Simulation summary

Formula	Case	Method	Remark	Result
Ru (10-10) surface, no adsorbates	etch step HCl(g) → Cl (on 2 Ru) + H (on 3 Ru) (HCl breaking its H-Cl bond), 0.92 nm² cell	rev-vdW-DF2//r²SCAN+rVV10	not checked against measurements; its electronic state is in doubt; r2SCAN+rVV10's magnetism here may be an artefact	reaction energy (from the separated reactants to the product) -2.20 eV
reaction TiCpCl3* + Si* → TiCpCl2* + SiCl* on Si-terminated C49-TiSi2(021) (axes a < c < b)	-	RPBE//rev-vdW-DF2	this method puts whole depositions too far uphill; the surface itself rearranges	reaction energy (each species adsorbed separately) -1.39 eV
reaction Al(N(CH3)2)(hfac)* → Al(hfac)* + N(CH3)2* on Al-terminated θ-CuAl2(001)	hfac: hexafluoroacetylacetonate	optB88-vdW//rev-vdW-DF2	this method puts whole depositions too far uphill	reaction energy (each species adsorbed separately) 1.03 eV
methylated amorphous SiO2 (a model of SiOCH), with 2.8 Si-CH3 and 1.4 OH per nm²	reaction BuSH → SBu* + H* (by S-H scission, opening one of the surface's Si-O bonds; BuSH = butanethiol), 1.45 nm² cell	ωB97M-V//r²SCAN+rVV10	not checked against measurements; one patch of a glass that a learned potential made; the slab may have a lower form	reaction energy (from the separated reactants to the adsorbed products) -0.43 eV
reaction Mo((CH3)3CN)2* + O* → Mo(CH3C(CH2)(CH3)N)((CH3)3CN)* + OH* on Mo(321)	-	r²SCAN+rVV10//rev-vdW-DF2	this method puts whole depositions too far uphill	reaction energy (each species adsorbed separately) -0.27 eV
the reaction CHC* → C2* + H* on Si-terminated hexagonal MoSi2(10-11)	-	rev-vdW-DF2	not checked against measurements	reaction energy (each species adsorbed separately) 1.01 eV
Al–I scission step Al(CH3CH(CH2)CH3)I(a) → Al(CH3CH(CH2)CH3)(a) + I(a) on the γ-TiAl(110) slab with Al termination	-	rev-vdW-DF2	this method puts whole depositions too far uphill	reaction energy (each species adsorbed separately) 0.02 eV
reaction Ni(Cp)* → Ni* + (Cp)* on Ni/Si-terminated NiSi(111)	-	optB88-vdW//rev-vdW-DF2	this method puts whole depositions too far uphill	reaction energy (each species adsorbed separately) -0.23 eV
bare W(110) slab	reaction HfCl4 → HfCl3* + Cl* at a full inhibitor layer of butylphosphonic acid (bound by BuPO3H2 → PC4H10O3* + ½ H2; 5.4 per nm²), less one molecule per cell,, 1.48 nm² cell	rev-vdW-DF2//r²SCAN+rVV10	not checked against measurements; the inhibitors move aside, over an unknown barrier; the reference layer relaxed to a lower form	reaction energy (from the separated reactants to the adsorbed products) -0.26 eV
H-transfer step from adsorbed NH2N to the Rh(111) surface, NH2N* → NHN* + H*	-	rev-vdW-DF2	not checked against measurements	reaction energy (each species adsorbed separately) 0.14 eV
pristine TiN(100)	reaction Ru(dmbd)(CO)3 → Ru(dmbd)(CO)2* + CO* (Ru(dmbd)(CO)3 = tricarbonyl(2,3-dimethylbutadiene)ruthenium), 1.16 nm² cell	optB88-vdW//r²SCAN+rVV10	not checked against measurements	reaction energy (from the separated reactants to the adsorbed products, with the surface annealed) -1.31 eV
a-Al2O3 with a surface OH coverage of 7.2 per nm²	reaction O-H* + Mo(NtBu)2(NMe2)2 → O-Mo(NtBu)2(NMe2)* + HNMe2 (Mo(NtBu)2(NMe2)2 = bis(tert-butylimido)bis(dimethylamido)molybdenum), 2.22 nm² cell	ωB97M-V//r²SCAN+rVV10	not checked against measurements; one patch of a glass that a learned potential made; the path is probably at a poor site; the slab has a lower form	reaction energy (from the separated reactants to the adsorbed products) -1.38 eV; reaction energy (from the separated reactants to the separated products) -0.26 eV; desorption energy of the gaseous product 1.12 eV
hydroxylated monoclinic HfO2(-111) bearing 2.3 μ1-OH, 2.3 bridging OH and 2.3 H2O per nm²	etch step HCl(g) → Cl (on 1 Hf) + H (on 1 O) (HCl splitting its H-Cl bond, starting over Hf and O), 1.31 nm² cell	HSE06-D3(BJ)//r²SCAN+rVV10	not checked against measurements	reaction energy (from the separated reactants to the product) -1.61 eV; energy of the same dissociation (from the separated reactants to its lowest product found, which may be bonded otherwise than in the equation) -1.77 eV
otherwise H-saturated Si(001)(2×1) containing SB steps without rebonding	reaction Cl* + H* → HCl(g) (recombinative desorption) at two neighbouring atoms of a step's edge (Ge-Cl and Ge-H), 4.73 nm² cell	HSE06-D3(BJ)//r²SCAN+rVV10	not checked against measurements; a state with two lone dangling bonds may have a lower, spin-polarized form	reaction energy (to the adsorbed products, before desorption) 2.14 eV
hydrogen-passivated (2×1) reconstruction of the silicon (001) surface, outside the reaction site	reaction SiCl3* + H* → SiCl2* + HCl(g) (elimination from an adsorbed fragment; the group's Cl leaves with the other site's H) at neighbouring atoms of two dimers in one row (Si-SiCl3 and Si-H), 2.36 nm² cell	HSE06-D3(BJ)//r²SCAN+rVV10	not checked against measurements; the path's product lies well above the lowest	reaction energy (to the separated products) 3.46 eV; reaction energy (to the adsorbed products, before desorption) 3.18 eV; desorption energy of the gaseous product 0.28 eV
OH-covered Cu2O(100) (5.6 bridging OH per nm²), a model for native Cu oxide	reaction [C2H3O2]* + Ru(EtCp)2 → EtCp* + [C2H3O2]Ru(EtCp)* (Ru(EtCp)2 = bis(ethylcyclopentadienyl)ruthenium) at a full inhibitor layer of acetic acid (bound by AcOH + OH* → C2H3O2* + H2O; 5.6 per nm²), 1.43 nm² cell	r²SCAN+rVV10	not checked against measurements; a surface atom is drawn up, over an unknown barrier	reaction energy (from the separated reactants to the adsorbed products) 3.33 eV